Calculated properties

ordered Sb$_2$S$_{1.5}$Se$_{1.5}$ (Pm) (under uniaxial strain of +1% in the [010] direction) was studied in r2SCAN+D3(BJ), where its maximum distance from S to its first-shell neighbors equals 2.701 Å.